Crystal; Space group; System; Functional; Remark; Result
TaWS2Se2; Cm; free-standing 2D crystal, 1L; HSE06+D3(BJ); doubtful; work function 5.9 eV
Sc2Cu2Si3; P21/m; neutral Si vacancy (6-fold site), 28-atom supercell; r2SCAN; -; density of states within about 0.4 eV of the Fermi level 0.321 states/eV per atom
TaNbC2; R3m; neutral C vacancy (site 2 of 2), 28-atom supercell; r2SCAN; -; "mean outward shift of the defect site's first shell of neighbours 0.024 Å; largest shift of a host atom 0.056 Å"
Pt5Se7Te3; Cm; neutral Te antisite on the Se site (site 3 of 7), 45-atom supercell; rev-vdW-DF2; -; density of states within about 0.4 eV of the Fermi level 0.329 states/eV per atom
ScHfPt4Si2; Amm2; substitutional Ge impurity at the Si site (next to 3 Hf and 6 Pt), 25% Ge substitution; r2SCAN+SOC; -; density of states within about 0.4 eV of the Fermi level 0.311 states/eV per atom
Ca2TiRh4As3; P-4m2; -; HSE06; -; density of states within about 0.4 eV of the Fermi level 0.423 states/eV per atom
(110) LaYGa2 surface; P4/mmm; 5.1 Å thick; PBEsol; -; surface energy 1.0 J/m2
Zr2WVC4; -; thin (11-20)-oriented layer, thickness ≈ 8 Å, Ta substituted for the outermost Zr; r2SCAN; doubtful: the cells may differ in a second way, such as a distortion that only some of them made, so their differences needn't come from the stated change; density of states within about 0.2 eV of the Fermi level 0.330 states/eV per atom